compound; space group; system; functional; remark; result; experiment
HgAl2Po4; I-4; +3% biaxial strain in the (001) plane; DFT (PBEsol); -; atomic volume 35.1 A^3/atom; -
SrRh6Sn3P; P-6m2; -; PET-OMAD-S (machine-learned potential); -; "G_VRH 64.16 GPa; Young's modulus E in the Hill approximation 168.9 GPa; elastic stiffness constant C11 229.2 GPa; elastic stiffness constant C12 115.1 GPa; elastic stiffness constant C13 119.3 GPa; elastic stiffness constant C33 211.4 GPa"; -
NbIr2Al; Fm-3m; -; DFT (PBEsol); -; "DOS near E_F (about ±0.2 eV) 1.434 states/eV per atom; average band velocity magnitude at E_F 2.305 10⁵ m/s"; -
CrHfTaC3; Imm2; -; DFT (PBEsol); -; atomic volume 10.7 A^3/atom; -
TaP; Fm-3m; -; DFT (PBEsol); -; "elastic stiffness constant C44 37.66 GPa; Poisson's ratio from the Hill-averaged bulk and shear moduli 0.321; longitudinal sound speed in the polycrystalline material 5.247 km/s; polycrystalline transverse sound velocity 2.696 km/s; Debye temperature from elastic constants 358.6 K"; -
Co2Ni3; I4/mmm; in the Rh2Ni3 lattice; DFT (PBEsol); -; "avg. NN distance r_NN 2.501 Å; average nearest-neighbor distance at the 12-coordinate Co site 2.544 Å"; -
Ge2TeSe; P4/mmm; uniaxial strain ∥ [110]: +1%, transverse dimensions constant; SCAN+rVV10; -; "total energy per atom referenced to zero strain 1.061 meV per atom; longitudinal stress in uniaxial tension (+) or compression (−) 1.742 GPa"; -
Nb2MoSe4Te2; P3m1; under uniaxial strain of -1% in the [1-100] direction; r2SCAN+rVV10; -; "DOS near E_F (about ±0.2 eV) 0.751 states/eV per atom; total energy per atom referenced to zero strain 1.070 meV per atom; longitudinal stress in uniaxial tension (+) or compression (−) -1.264 GPa"; -
RhPt2Cu4Ni; I4/mmm; -; HISS+SOC; -; DOS near E_F (about ±0.2 eV) 0.564 states/eV per atom; -
CaIn; Pm-3m; in the CaLi lattice; SevenNet-0 (machine-learned potential); -; bulk elastic modulus 24 GPa; -
Mo3Au5; Pmm2; in the Mo3Pd5 lattice; AM05; -; DOS near E_F (about ±0.2 eV) 0.588 states/eV per atom; -
NdNi4Cu; Cmmm; +0.75% biaxial strain in the (001) plane; DFT (PBEsol); doubtful: the cells may be in different spin or electronic states, so their differences needn't come from the stated change; minimum first-shell coordination distance d_min of Nd 2.787 Å; -
Cs6AgAuSe2; P-6m2; -; AM05; -; atomic volume 56.8 A^3/atom; -
CO2; Cmce; under 4 GPa; HSE06+D3(BJ); -; computed energy gap 8.51 eV; -
SrAu5Zn; I-4m2; -; r2SCAN meta-GGA; -; atomic volume 19.7 A^3/atom; -
GaAl7Sb2As6; Pm; -; r2SCAN meta-GGA; -; atomic volume 24.4 A^3/atom; -
NaLiCa2Cl6; R3; -; HSE06+BSE; -; "exciton binding energy (lowest direct state) 0.984 eV; spectral position of the lowest-energy bright exciton 6.102 eV; refractive index at λ = 589 nm from the Bethe–Salpeter equation 1.795"; -
Dy2CuGa; P4/mmm; -0.75% uniaxial strain along [001]; LDA+U; not the ground state; net spin moment 2.61 μB/atom; -
Rb2CdTiO4; I-4; -; r2SCAN+D3(BJ); -; electron band mass 0.64 m_e; -
Co2C; Pnnm; -; LAK; doubtful: the average over energy may be far from the value at the Fermi level itself, and can even change the other way; DOS near E_F (about ±0.2 eV) 0.879 states/eV per atom; -
YBrClI; P-1; -; MS1; doubtful: it includes the strain energy of another functional's geometry; E_form -1.98 eV per atom; -
Y2Pt10Zn3Ga; Amm2; -; r2SCAN meta-GGA; -; atomic volume 15.8 A^3/atom; -
TiRu2Si; Fm-3m; -; LAK; -; atomic volume 13.7 A^3/atom; -
FeSn2TaO8; Immm; -; r2SCAN meta-GGA; not the ground state; E_form -2.14 eV per atom; -
FeMn; R-3m; -; revTPSS; "not the ground state; doubtful: it includes the strain energy of another functional's geometry"; relative total energy (Pmma phase taken as zero) 91.93 meV per atom; -
HfSi2; P6222; -; DFT (PBEsol); -; computed energy gap 0.00 eV; HfSi2 (Cmcm): band gap = 0 eV (metallic, no gap)
Sc3GaAl4N8; Cm; -; HSE06 hybrid DFT; -; atomic volume 11.9 A^3/atom; -
CSe2; P-3m1; -; r2SCAN+rVV10; -; "DOS near E_F (about ±0.2 eV) 0.572 states/eV per atom; average band velocity magnitude at E_F 6.142 10⁵ m/s; relative total energy (Pnma phase taken as zero) 765.7 meV per atom"; -
C8H8OS2; P-1; -; HSE06+D3; -; computed min. direct gap 2.915 eV; -
Ag2LaSbTe3S; Pm; -; PET-OMat-S+D3(BJ) (machine-learned potential); without LO-TO splitting; top zone-centre optical mode 227 1/cm; -
Zn5Se4Te; Immm; -; r2SCAN meta-GGA; -; atomic volume 19.8 A^3/atom; -
Y2Co2O5; P42/m; -; HSE12s; -; maximum site-projected spin moment 1.038 μB; -